When an O atom (neighbours Ga at 1.88 Å (which has 5 O), Ga at 1.89 Å (4 O), Zn at 2.10 Å (4 O), Zn at 2.12 Å (6 O)) in amorphous 2:3:1 indium-gallium-zinc oxide (melt-quench model no. 1, without defects, 1 eV smearing, energy calibration from the experimental ZnO peak position) is calculated with LAK with a full core hole on r2SCAN geometries (remark: not checked against measurements; a learned potential made the glass), the peak cross-section of the O K-edge absorption (1st of 4 peaks) is 0.90 Mb, the peak cross-section of the O K-edge absorption (2nd of 4 peaks) is 0.75 Mb, the peak cross-section of the O K-edge absorption (3rd of 4 peaks) is 0.92 Mb and the peak cross-section of the O K-edge absorption (4th of 4 peaks) is 0.39 Mb. We ran r2SCAN with half a core hole on an O atom (neighbours Zn at 1.83 Å (which has 4 O), Zn at 1.89 Å (4 O), Zn at 1.95 Å (4 O), Zn at 2.13 Å (5 O)) in amorphous InZnO_x (In/Zn = 1/2) (melt-quench model no. 6, without defects, 1 eV smearing, energy calibration from the experimental ZnO peak position) (remark: not checked against measurements; a learned potential made the glass) and found that its peak cross-section of the O K-edge absorption (1st of 4 peaks) is 0.98 Mb, its peak cross-section of the O K-edge absorption (2nd of 4 peaks) is 1.17 Mb, its peak cross-section of the O K-edge absorption (3rd of 4 peaks) is 0.56 Mb and its peak cross-section of the O K-edge absorption (4th of 4 peaks) is 0.58 Mb.